Within rVV10, CuAg$_7$S$_4$ (copper silver sulfide) [Cm] is found to have a density of 6.626 g/cm³, a mean distance to the nearest neighbour of 2.499 Å, a lattice constant a of 15.26 Å, a lattice constant b of 4.006 Å, a lattice constant c of 8.653 Å and a β of the conventional cell of 116.2 °.
ZnTe (zinc telluride) (biaxial ε$_∥$ = -0.5%, (001) plane) was studied in r2SCAN, where its density equals 5.635 g/cm³, its mean distance to the nearest neighbour equals 2.643 Å, its shortest distance from Zn to its first shell of neighbours equals 2.643 Å, its longest distance from Zn to its first shell of neighbours equals 2.643 Å and its strain normal to the (001) plane equals 0.540 %. Experimentally, unstrained ZnTe (cubic, F-43m) has a density of 5.72 g/cm³ (298 K).
Within r2SCAN+D3(BJ), SbSeS [Cm] is found to have a density of 4.809 g/cm³, a mean distance to the nearest neighbour of 2.421 Å, a lattice constant a of 11.11 Å, a lattice constant b of 3.956 Å, a lattice constant c of 7.854 Å and a β of the conventional cell of 111.4 °.
Y$_2$AsPSe$_8$ [C2] was studied in rVV10, where its density equals 4.689 g/cm³, its mean distance to the nearest neighbour equals 2.450 Å, its lattice constant a equals 9.654 Å, its lattice constant b equals 7.205 Å, its lattice constant c equals 9.391 Å and its β of the conventional cell equals 96.91 °.
K$_2$PdH$_2$ (potassium palladium hydride) [I4/mmm] was studied in HSE06, where its density equals 2.921 g/cm³, its mean distance to the nearest neighbour equals 2.140 Å, its lattice constant a equals 4.140 Å, its lattice constant c equals 12.38 Å and its mean distance from the K site to its 5 nearest neighbours equals 2.903 Å.
Ga$_4$TeSe$_2$S [Cm] was studied in r2SCAN+D3(BJ), where its density equals 4.887 g/cm³, its mean distance to the nearest neighbour equals 2.436 Å, its lattice constant a equals 16.43 Å, its lattice constant b equals 3.801 Å, its lattice constant c equals 6.561 Å and its β of the conventional cell equals 98.32 °.
Within r2SCAN, Cs$_3$O$_4$F [I4/mmm] is found to have a density of 4.130 g/cm³, a mean distance to the nearest neighbour of 2.124 Å, a lattice constant a of 4.326 Å, a lattice constant c of 20.70 Å and a mean distance from the Cs site to its first shell of neighbours of 3.101 Å.
Within r2SCAN, Cd$_5$S$_2$Se$_3$ [Imm2] is found to have a density of 5.229 g/cm³, a mean distance to the nearest neighbour of 2.579 Å, a lattice constant a of 4.264 Å, a lattice constant b of 21.33 Å, a lattice constant c of 6.027 Å and a mean distance from the Cd site to its 4 nearest neighbours of 2.612 Å.
Within r2SCAN, ScCo$_4$Au intermetallic [F$\bar{4}$3m] is found to have a density of 9.925 g/cm³, a mean distance to the nearest neighbour of 2.546 Å, a lattice constant a of 6.838 Å and a mean distance from the Co site to its 6 nearest neighbours of 2.417 Å.
RuCuAl$_4$ intermetallic [P3m1] was studied in r2SCAN, where its density equals 5.159 g/cm³, its mean distance to the nearest neighbour equals 2.619 Å, its lattice constant a equals 2.778 Å, its lattice constant c equals 13.12 Å and its mean distance from the Ru site to its 12 nearest neighbours equals 2.685 Å.
Within r2SCAN, SrCa$_3$Ge$_4$ (strontium calcium germanide) [Cm] is found to have a density of 4.024 g/cm³, a mean distance to the nearest neighbour of 2.862 Å, a lattice constant a of 9.243 Å, a lattice constant b of 8.110 Å, a lattice constant c of 5.955 Å and a β of the conventional cell of 112.8 °.
V6Cu3Ag [Amm2] was studied in r2SCAN, where its density equals 7.649 g/cm³, its mean distance to the nearest neighbour equals 2.544 Å, its lattice constant a equals 4.294 Å, its lattice constant b equals 4.295 Å, its lattice constant c equals 14.22 Å and its mean distance from Ag to its 13 nearest neighbours equals 2.751 Å.